DFT results

Calculations on a Cl atom (bonded to 3 Pt of the surface; one of 2 alike) of reacted Cl2 (split into 2 × Cl (on Pt)) on clean Pt(111) surface (surface concentration Γ = 0.94 nm⁻²) with r²SCAN+rVV10 (remark: other products may be lower) yield a shortest bond length Cl-Pt (to the surface) of 2.46 Å, a longest bond length Cl-Pt (to the surface) of 2.49 Å and a height above the adsorbate-free surface's top heavy atom of 1.8 Å.